Simulation summary

Hf1 Se2, 2D sheet by PBE+SOC → electron affinity 4.94 eV
Mo1 S3 Se3 W2, 2D sheet, in-plane uniaxial ε = +2.4%, ⊥ shortest lattice translation, other dimensions kept constant by GGA-PBE (remark: doubtful) → electron affinity 3.75 eV